Calculated properties

| Compound | Symmetry | Case | Functional | Remark | IP [eV] |
|---|---|---|---|---|---|
| Bi5SbSe3Te6 | - | neutral Vac_Te (site 5 of 6) in a sheet, supercell size: 30 atoms | r²SCAN+rVV10 | doubtful | 4.90 |
| Ga2TeSe | - | 2D slab | vdW-DF3-opt2 | - | 5.66 |
| orthorhombic Cs2AgVS4(0 1 0) slab | Fddd | d_slab = 17.4 Å | HSE06 | - | 4.99 |
| InAl2PSb2 | P3m1 | (11-20) surface, 10.7 Å film | HISS | doubtful: this k-mesh is coarse for a metal | 5.37 |
| orthorhombic Pb3CdSeTe3(0 1 0) slab | Amm2 | d_slab = 8.8 Å | HSE06 | - | 4.92 |
| Hf2TiS5Se | Cm | sheet, 1 layer | SCAN+rVV10 | - | 6.28 |
| MgPbBr4 | P2/m | sheet, 2 layers | TASK | - | 7.12 |
| Sr2SeBr2 | - | 2D slab | r2SCAN | - | 7.00 |
| InGa4P2As3 | I-4m2 | (100) surface, 6.0 Å film | HISS | - | 5.68 |
| Sn5STe4 | R-3m | (11-20) surface, 4.4 Å film | PBEsol | - | 4.65 |
| monoclinic In2PSb(0 1 0) slab | Cm | d_slab = 8.8 Å | LDA | - | 4.95 |
| SrTl2O2 | R-3m | sheet, 2 layers | vdW-DF-cx | - | 4.83 |
| orthorhombic RbO4Br(1 0 0) slab | Pnma | d_slab = 4.7 Å | HSE06 | - | 8.80 |
| rhombohedral FrKCl2(11-20) slab | R-3m | d_slab = 4.7 Å | HSE12s+SOC | - | 6.84 |
| Ge2STe | P21/m | (010) surface, 10.0 Å film | HISS | - | 5.36 |
| tetragonal MgZrN2(1 1 0) slab | I41/amd | d_slab = 4.7 Å | r²SCAN+rVV10 | - | 3.72 |